{"formula": "(0001) Mn3C2 surface", "sg": "R-3c", "case": "t_film = 8.8 Å", "xc": "DFT-LDA", "magnetic moment [μB per atom]": 1.16}
{"formula": "TaAu5", "sg": "Amm2", "case": "neutral Au vacancy (V_Au) (site 3 of 5), supercell of 36 atoms, under tantalum-rich conditions", "xc": "HSE", "remark": "doubtful: it includes the strain energy of another functional's geometry", "formation energy [eV]": 0.55}
{"formula": "RuCo2GeSi2", "sg": "P4mm", "xc": "GGA-PBEsol", "elastic constant C13 [GPa]": 188.2, "elastic constant C33 [GPa]": 197.5, "elastic constant C44 [GPa]": 64.35, "largest spin moment on one atom [μB]": 0.530, "Poisson's ratio (Hill average)": 0.388, "longitudinal speed of sound in a polycrystal [km/s]": 5.748}
{"formula": "TaFe2Ni9", "sg": "P4/mmm", "case": "neutral Ta on the Fe site (Ta_Fe), relative to the pure elements, supercell of 48 atoms", "xc": "r²SCAN", "formation energy [eV]": -0.47}